First-principles data

- Cu3SbTe2S2 [#35]: WC (remark: doubtful: it relaxed to a cell whose proportions differ from the given one's by over 8%) density of states within about 0.4 eV of the Fermi level 0.438 states/eV per atom, highest zone-centre vibration of the computed cell 313.6 cm⁻¹
- SnO2 [I-4]: DFT-r2SCAN lowest optical phonon at the zone centre (negative if imaginary) 32.25 cm⁻¹
- Zr2CuP [Amm2]: PET-OMat-S (machine-learned potential) lowest optical phonon at the zone centre (negative if imaginary) 136.4 cm⁻¹
- TiAgF6 [#2]: DFT-PBEsol (remark: without LO-TO splitting) highest zone-center phonon 618 cm-1
- RuIr [#129]: HSEsol density of states within about 0.2 eV of the Fermi level 0.712 states/eV per atom, mean Fermi velocity 7.806 10⁵ m/s
- Au3SF2 [#71], +2.4% uniaxial deformation along [100], cell otherwise fixed: HSE06+D3(BJ) density of states within about 0.2 eV of the Fermi level 0.165 states/eV per atom, energy relative to the unstrained cell 3.537 meV/atom, uniaxial stress, positive in tension 2.854 GPa
- YGaO3 [#167]: DFT-HSE06 volume 10.9 Å³/atom
- Cu2CdSiSe3Te [#8]: TASK electron effective mass 0.16 m_e